{"formula": "amorphous InGaZnO4 (cooled at 270 K/ps)", "case": "O atom (neighbours Ga at 1.83 Å (which has 3 O), In at 2.17 Å (6 O), In at 2.21 Å (5 O), In at 2.21 Å (6 O); 2.88 Å from the defect) at an O vacancy (charge +1; the missing O was bonded to 1 In, 1 Ga and 1 Zn; nearest metals Zn at 1.7 Å, Ga at 2.1 Å, In at 2.5 Å, Ga at 3.2 Å and Ga at 3.5 Å)", "xc": "LAK on r2SCAN geometries", "remark": "a learned potential made the glass; this form is never the stable one in HSE06", "s-projected atomic spin population (PAW sphere) [electrons]": 0.006, "p-orbital spin population in the atom's PAW sphere [electrons]": 0.063}
{"formula": "gas-phase dissociative ionization e⁻ + SnCp(OH) → SnCp⁺ + OH + 2 e⁻", "xc": "B2GP-PLYP-D3(BJ)//ωB97X-D3(BJ)", "remark": "not checked against measurements", "thermochemical threshold at 0 K [eV]": 9.11}
{"formula": "β-Si3N4", "sg": "P63/m", "case": "interstitial N, net spin 0 μB at charge -1 and 1 μB at charge -2, in a metastable form at charge -1", "xc": "HSE06 hybrid DFT", "remark": "one charge is never the lowest (negative U)", "transition level ε(-1/-2) measured from the VBM [eV]": 4.11, "transition level ε(-1/-2) measured down from the CBM [eV]": 1.65}
{"formula": "amorphous Si2N2O with 1.7 NH2, 3.4 OH and 3.4 NH per nm²", "case": "reaction PH3 → PH2* + H* (with the H going to the surface's N or O, opening one of the surface's Si-N bonds), 1.18 nm² cell", "xc": "r2SCAN+rVV10", "remark": "not checked against measurements; its edge-sharing tetrahedra may be unusually reactive; one patch of a glass that a learned potential made; the slab has a lower form", "final-state energy with products adsorbed, relative to reactants at infinite separation [eV]": 0.18}
{"formula": "gaseous In(O)H", "case": "name: hydridooxoindium", "xc": "binary-encounter-Bethe (BEB) theory on Hartree-Fock orbitals with an ωB97M-V threshold", "remark": "not checked against measurements", "σ_ion (total, electron impact, 10 eV) [Å²]": 0.199, "σ_ion (total, electron impact, 12 eV) [Å²]": 0.736, "σ_ion (total, electron impact, 15 eV) [Å²]": 1.61, "σ_ion (total, electron impact, 20 eV) [Å²]": 3.01, "σ_ion (total, electron impact, 30 eV) [Å²]": 4.68, "σ_ion (total, electron impact, 50 eV) [Å²]": 6.30}
{"formula": "reactant complex of the gas-phase ligand exchange Al(CH3CH(CH3)O)(CH3)2 + AlCl3 → Al(CH3CH(CH3)O)(CH3)Cl + Al(CH3)Cl2", "case": "spin-zero state", "xc": "ωB97X-D3(BJ)", "ΔS(298 K, 1 bar) relative to separated reactants [J/(mol K)]": -200.4, "O–Al bond length (additional bond between the reactants) [angstrom]": 1.80, "order of the additional oxygen-aluminum bond between the two reacting species from Mayer analysis": 0.76, "sum of Hirshfeld charges on the atoms of the first reactant [e]": 0.10}
{"formula": "gaseous Mg(NH2)(OiPr)", "case": "name: amido(isopropoxo)magnesium", "xc": "binary-encounter-Bethe (BEB) theory on Hartree-Fock orbitals with an ωB97M-V threshold", "remark": "not checked against measurements", "maximum total electron ionization cross section σ_max [Å²]": 14.9, "electron energy E_max at peak ionization cross section [eV]": 76}
{"formula": "substrate-free TiO2 film (tetragonal rutile, P42/mnm) with (101) orientation and 4 layers of cations", "case": "no adsorbates", "xc": "one-shot HSE06 on r2SCAN+rVV10 orbitals and geometries", "remark": "not checked against measurements; one-shot gaps come out too wide in this compound; the k-mesh can miss a band edge", "E_vac − E_CBM(bulk) averaged over both faces [eV]": 3.77}
{"formula": "gaseous FeS⁻", "case": "sextet, anion of: iron monosulfide", "xc": "ωB97M-V//ωB97X-D3(BJ)", "remark": "the quartet is spin-contaminated, so the true gap may differ much; a ground state's spin is unsure", "E_elec(S = 3/2) − E_elec(S = 5/2) [eV]": -0.07}
{"formula": "MgO", "sg": "Fm-3m", "case": "P on O's site, net spin 1 μB at charge +4 and 0 μB at charge +3", "xc": "HISS + one-dimensional multiphonon theory with HSE06 coupling", "remark": "it has rearranged away from the named sites; one charge is never the lowest (negative U); an unsure charge correction; the repulsion is overstated; such values missed their lab check badly, and real capture can be far faster", "direct nonradiative multiphonon hole capture cross section at T = 300 K, initial charge state +3 [cm²]": 7.8e-24}
{"formula": "w-aluminum nitride", "case": "substitutional germanium impurity at the aluminum site, spin-polarized, total moment 1 μB at charge state 0 and 0 μB at charge state -1", "xc": "HSE06 hybrid DFT", "remark": "one charge is never the lowest (negative U); one vibration describes it poorly; such values missed their lab check", "Huang–Rhys factor for lattice relaxation after the charge-state change -1 → 0, evaluated in charge state 0": 33, "effective phonon energy at charge 0, 0/-1 configuration coordinate [meV]": 39, "Huang–Rhys factor for lattice relaxation after the charge-state change 0 → -1, evaluated in charge state -1": 29, "effective phonon energy at charge -1, 0/-1 configuration coordinate [meV]": 54, "emission linewidth at 0 K for hole capture by the -1 charge state [eV]": 0.51}
{"formula": "diamond cubic silicon", "case": "interstitial oxygen paired with interstitial hydrogen, charge +1, Cs symmetry, local vibrational mode: the 3rd highest of 4, shared by the defect's O and H", "xc": "r2SCAN meta-GGA", "wave number within the harmonic approximation [cm⁻¹]": 1044, "harmonic wavenumber for a supercell of 64 lattice sites with single-k-point sampling [cm⁻¹]": 1038, "harmonic wavenumber after ¹⁶O → ¹⁸O isotopic substitution of the defect's oxygen [cm⁻¹]": 1005, "harmonic wavenumber for ²⁸Si → ³⁰Si substitution at a site 1.58 Å from the H atom of the defect [cm⁻¹]": 1038}
{"formula": "gas-phase reaction [GaHMe2]2 → 2 GaHMe2", "xc": "a collision-limit estimate on ωB97M-V//PBE0-D3(BJ)", "remark": "not checked against measurements", "upper bound on log10(k∞/s⁻¹) at 200 °C": 9.0, "upper bound on log10(k∞/s⁻¹) at 300 °C": 10.8, "upper bound on log10(k∞/s⁻¹) at 400 °C": 12.0}
{"formula": "(101)-oriented α-cristobalite SiO2 with surface concentrations of 2.4 × 10¹⁴ OSi(CH3)3/cm² and 2.4 × 10¹⁴ OH/cm²", "case": "surface C atom (bonded to 3 H, and to C of the adsorbate; 1.8 Å above the adsorbate-free surface's top heavy atom) beside reacted 3-hexyne (turned into C7H13 (with CH3 from the slab, on Si)), at a coverage of 0.61/nm²", "xc": "r2SCAN+rVV10", "remark": "one of several forms of this termination; other products may be lower", "length of the shortest carbon–hydrogen bond [angstrom]": 1.09, "length of the longest carbon–hydrogen bond [angstrom]": 1.10, "bond distance r(C–C) to the adsorbate [angstrom]": 1.50}
{"formula": "beta-gallium oxide", "sg": "#12", "case": "gallium vacancy paired with a substitutional nitrogen impurity at the oxygen site, charge +3, spin 1/2, on the Ga site with 4 O at a mean 1.84 Å and the O site with 3 Ga at a mean 1.91 Å, about Cs symmetry, nucleus: O with 1 N at 1.32 Å, 1.32 Å from the atom with the most spin", "xc": "HSE06 hybrid DFT", "p-orbital spin population in the atom's PAW sphere [electrons]": 0.114}
{"formula": "dissociation of adsorbed SiSiSi into adsorbed Si2 and Si on Ir(211)", "xc": "RPBE//rev-vdW-DF2", "remark": "an adsorbate's atoms are at most weakly bonded to each other; the barrier may be too low, as DFT didn't follow the whole path", "forward activation barrier from the adsorbed reactant [eV]": 0.56}
{"formula": "clean (010)-oriented NiSi surface (Pnma convention, b shorter than a and c)", "case": "Cl atom (in Cl2Ge; bonded to Ge, and to Si of the surface) of reacted GeCl4 (split into Cl3Ge (on Ni and Si) and Cl (on Si)), at a coverage of 0.89/nm²", "xc": "RPBE ΔSCF on r2SCAN+rVV10 geometries", "remark": "not checked against measurements; the thin slab distorts; the surface is metastable, as it has a lower form; other products may be lower", "Cl 2p3/2 XPS chemical shift referenced to Cl bonded to Ge in the free GeCl4 molecule after addition of the adsorbate-free surface's work function [eV]": -2.76}
{"formula": "4H-silicon carbide", "case": "substitutional oxygen impurity at the carbon site paired with a substitutional boron impurity at the silicon site, 4H polytype, charge +1, on the Si site with 4 C at 1.88 to 1.89 Å and the C site with 4 Si at 1.88 to 1.90 Å, atom: C with 1 B at 1.63 Å and 3 Si at 1.91 to 1.92 Å, 1.6 Å from the defect", "xc": "r2SCAN ΔSCF", "remark": "such values missed their lab check", "C 1s XPS chemical shift vs. the equivalent site in the defect-free crystal [eV]": 0.51, "C 1s binding energy minus its site-averaged value in the defect-free lattice [eV]": 0.49, "initial-state contribution to the C 1s core-level shift relative to the same site in the perfect crystal [eV]": 0.53, "final-state relaxation contribution to the C 1s BE shift from the perfect-lattice value at the same site [eV]": -0.02}
{"formula": "amorphous Al2O3 with 7.2 OH/nm²", "case": "reaction O-H* + MoO2Br2 → O-MoO2Br* + HBr at a full inhibitor layer of aniline (bound by aniline + OH* → C6H6N* + H2O; 4.5 per nm²), less one molecule per cell,, 1.11 nm² supercell", "xc": "HSE06-D3(BJ)//r2SCAN+rVV10", "remark": "not checked against measurements; one patch of a glass that a learned potential made; the slab has a lower form", "net reaction energy with reactants and products at infinite separation [eV]": 0.57}
{"formula": "clean (110)-oriented RuAl surface", "case": "Al atom (bonded to O and 2 C, and to 2 Ru of the surface) of intact adsorbed AlMe2(OiPr), at a coverage of 1.00/nm²", "xc": "r2SCAN+rVV10", "remark": "at best metastable, as a reacted form is lower", "Al–O bond length [angstrom]": 1.84, "length of the shortest aluminum–carbon bond [angstrom]": 1.96, "length of the longest aluminum–carbon bond [angstrom]": 2.20, "shortest Al(adsorbate)–Ru(surface) bond length [angstrom]": 2.49, "maximum Al–Ru bond distance to the substrate [angstrom]": 2.61, "perpendicular height above the outermost heavy atom of the adsorbate-free substrate [angstrom]": 2.1}
{"formula": "zinc blende SiGe", "case": "interstitial hydrogen paired with the silicon vacancy, an ordered alloy, charge 0, spin 1/2, about Cs symmetry, nucleus: Si with 4 Ge at 2.40 to 2.41 Å, 2.4 Å from the atom with the most spin, mean of 2 alike", "xc": "HSE06 hybrid DFT", "remark": "the isotropic part lacks core polarization", "Fermi-contact hyperfine coupling a for silicon-29 [MHz]": -6.92, "anisotropic ²⁹Si hyperfine constant b (A∥ = a + 2b) [MHz]": -4.05}
{"formula": "[Pd(H2O)4]²⁺ + C2H3N3 ⇌ [Pd(C2H3N3)(H2O)3]²⁺ + H2O in water", "case": "ligand, in any protonation state: 1,2,4-triazole", "xc": "ωB97M-V/C-PCM//B3LYP-D4 with no outer waters", "remark": "the same calculation in ωB97M-V/SMD missed its lab check", "log10 of the stability constant at 25 °C": 13.5}
{"formula": "aqueous-phase reaction of HF2⁻ with Si(SiH3)(OH)2-SiH3 (Si cluster model) that breaks the Si-Si bond", "case": "3 extra explicit H2O, [etchant] = 1 M, associative pathway", "xc": "PBE0-D3(BJ)/SMD//B3LYP-D4", "remark": "this method missed its lab check; the change with temperature is unreliable", "log10(k_Eyring/s⁻¹) per bond at 80 °C with 1 mol/L etchant": 3.5}
{"formula": "monoclinic hafnium oxide", "case": "interstitial hydrogen paired with interstitial hydrogen, spin-polarized, total moment 1 μB at charge state +1 and 0 μB at charge state 0, not the lowest-energy structure but a metastable one at charge state +1", "xc": "r2SCAN meta-GGA", "remark": "one charge is never the lowest (negative U); such values missed their lab check", "structural relaxation energy of the q = 0 state from the atomic positions of the q = +1 state [eV]": 4.15}
{"formula": "gadolinium–germanium co-doped tetragonal Hf0.5Zr0.5O2 (P42/nmc), on 12.5% and 6.25% of cation sites respectively, with 3.12% of O sites vacant as compensation", "case": "cell and ions relaxed to zero stress, single Hf13Zr13Gd4Ge2O62 SQS cell", "xc": "HSE06 on r2SCAN+rVV10 geometries", "remark": "the same calculation in r2SCAN+rVV10 missed its lab check", "relative energy with respect to the ferroelectric Pca2_1 phase [meV per formula unit]": -36.6}
{"formula": "an O vacancy in amorphous In-Ga-Zn oxide (In:Ga:Zn = 2:1:3)", "case": "mean over 5 sites with 2 In + 2 Zn around the O site", "xc": "HSE06 hybrid DFT", "remark": "a learned potential made the glass; not checked against measurements", "lowest vacancy hopping barrier for a single hop in the +2 charge state [eV]": 0.54}
{"formula": "rhodium", "sg": "#225", "case": "freestanding (110) thin film (t = 0.27 nm), 2-monolayer film, J ∥ [001], 300 K", "xc": "PBEsol on rescaled r2SCAN geometries", "remark": "not checked against measurements", "ballistic conductance per unit width for a Fermi level shift of -0.2 eV [G₀/nm]": 4.73, "ballistic conductance per unit width for a Fermi level shift of -0.1 eV [G₀/nm]": 4.57, "ballistic conductance per unit width for a Fermi level shift of +0.1 eV [G₀/nm]": 5.58, "ballistic conductance per unit width for a Fermi level shift of +0.2 eV [G₀/nm]": 6.25}
{"formula": "the aqueous cleavage of the Y-O bond of Y(OH)F(H2O)-OY(OH)2(H2O) (a cluster model of Y2O3) by water", "case": "3 further explicit waters, in pure water, hydrolysis", "xc": "PBE0-D3(BJ)/SMD//B3LYP-D4", "remark": "this method missed its lab check; includes the metal's uptake of water; the metal may hold too few waters; forms with a further bridge, which can be much lower, were left out", "complexation free energy at 25 °C (reactant complex minus separated reactants) [kJ/mol]": -61.7, "ΔG‡ (Y–O cleavage, 25 °C, vs. separated reactants) [kJ/mol]": -25.6, "Gibbs free energy change from the separated reactants to the product complex at 25 °C [kJ/mol]": -43.7}
{"formula": "gas-phase ion-pair formation e⁻ + As(SiMe3)Cl2 → As(SiMe3)Cl⁺ (rearranged) + Cl⁻ + e⁻", "xc": "r2SCAN-D4//ωB97X-D3(BJ)", "remark": "not checked against measurements", "thermochemical threshold at 0 K [eV]": 7.51}
{"formula": "bcc W(100) with 16.2 O atoms per nm², deposited at random and annealed", "case": "mean of 2 samples, 161 Å² surface cell", "xc": "LAK + Boltzmann transport", "remark": "the same calculation in r2SCAN missed its lab check; the bare face reconstructs in this cell", "surface diffuseness 1 − p (0 = fully specular)": 0.745, "(ρ_film − ρ_0)·t/2 for a thick film with two identical surfaces [μΩ cm nm]": 17.07}
{"formula": "Si-doped t-HfO2 (P42/nmc, 6.25% Si on cation sites)", "case": "in-plane lattice fixed to the polar phase's (111) plane at +3% biaxial strain, most stable orientation of this phase, one Hf30Si2O64 special quasirandom structure", "xc": "r2SCAN meta-GGA", "remark": "the same calculation in r2SCAN+rVV10 missed its lab check; the tetragonal cell is distorted, and is tetragonal only on average", "E_rel (reference: monoclinic film) [meV per formula unit]": -10.1}
{"formula": "Mg segregant at the Σ3 (112)[1-10] STGB in bcc Mo", "case": "0.73 nm² per solute atom", "xc": "RPBE", "remark": "the same calculation in r2SCAN missed its lab check", "solute binding energy at the most stable site relative to a substitutional site in bulk Mo, negative if bound [eV]": 0.00}